Computed values

| Compound | Space group | Case | Method | Result | experiment |
|---|---|---|---|---|---|
| TiMoN (110) | I4$_1$md | film 5.9 angstroms in thickness | PBEsol | average nearest-neighbour interatomic distance 1.964 Å; film thickness t from the outermost nuclear positions 4.477 Å; minimum interatomic distance 1.864 Å | - |
| ZrO$_2$ (100) | P4$_2$/nmc | film 3.6 angstroms in thickness | PBE0@PBE | computed energy gap 6.1 eV | bulk ZrO2 (tetragonal, P42/nmc): band gap 5.8 eV |